Simulation summary

## amorphous InGaZnO4, O atom (bonded to 2 In and 1 Ga; 2.95 Å from the defect) at an O vacancy (charge 0; the missing O was bonded to 1 In and 3 Zn; nearest metals In at 1.6 Å, Zn at 1.8 Å, Zn at 2.2 Å, Zn at 2.6 Å and In at 3.2 Å)
LAK on r2SCAN geometries results
remark: such values missed their lab check; a learned potential made the glass
quadrupole coupling C_Q of ¹⁷O: -3.23 MHz

## amorphous indium gallium oxide with an atomic In:Ga ratio of 1:5, O atom (bonded to 3 Ga; 3.43 Å from the defect) at an O vacancy holding two H (charge 0; as two H on metals; the missing O was bonded to 1 In and 3 Ga; nearest metals Ga at 2.1 Å, Ga at 2.1 Å, In at 2.3 Å, Ga at 2.8 Å and In at 3.5 Å)
LAK on r2SCAN geometries results
remark: such values missed their lab check; a learned potential made the glass
quadrupole coupling C_Q of ¹⁷O: 4.14 MHz

## a-InGaZnO (In:Ga:Zn = 1:2:1), O atom (bonded to 1 In, 1 Ga and 2 Zn; to 1 In, 1 Ga and 1 Zn without the defect; 2.83 Å from the defect) at an O vacancy holding one H (charge -1; as H on metal; the missing O was bonded to 3 In and 1 Ga; nearest metals Ga at 2.3 Å, In at 2.3 Å, In at 2.4 Å, In at 2.5 Å and Zn at 3.1 Å)
HSE06 on r2SCAN geometries results
remark: such values missed their lab check; a learned potential made the glass; it may ionize in a larger cell; metals trap two of the electrons, and in HSE06 such forms are almost never as stable as charge +1; includes a lasting rearrangement of the glass
quadrupole coupling C_Q of ¹⁷O: 3.01 MHz

## a-InGaZnO (In:Ga:Zn = 2:1:1), O atom (bonded to 1 In, 1 Ga and 1 Zn; to 2 In, 1 Ga and 1 Zn without the defect; 2.62 Å from the defect) at an O vacancy holding one H (charge -1; as H on metal; the missing O was bonded to 1 In, 1 Ga and 1 Zn; nearest metals In at 2.2 Å, In at 2.6 Å, Ga at 3.3 Å, Zn at 3.6 Å and Ga at 3.8 Å)
LAK on r2SCAN geometries results
remark: such values missed their lab check; a learned potential made the glass; it may ionize in a larger cell; metals trap two of the electrons, and in HSE06 such forms are almost never as stable as charge +1; includes a lasting rearrangement of the glass
quadrupole coupling C_Q of ¹⁷O: 5.84 MHz

## a-InGaZnO (In:Ga:Zn = 1:3:2), O atom (bonded to 1 In and 2 Ga at 1.85 to 2.28 Å), pristine, quenched model 4
HSE06 on r2SCAN geometries results
remark: such values missed their lab check; a learned potential made the glass
quadrupole coupling C_Q of ¹⁷O: 5.39 MHz

## amorphous indium gallium oxide with an atomic In:Ga ratio of 3:1, O atom (bonded to 2 In and 2 Ga; 3.73 Å from the defect) at an O vacancy (charge +2; the missing O was bonded to 1 In and 2 Ga; nearest metals Ga at 2.1 Å, In at 2.3 Å, Ga at 2.8 Å, In at 3.4 Å and Ga at 3.4 Å)
LAK on r2SCAN geometries results
remark: such values missed their lab check; a learned potential made the glass; includes a lasting rearrangement of the glass; the sign means little, as η is near 1
quadrupole coupling C_Q of ¹⁷O: -2.01 MHz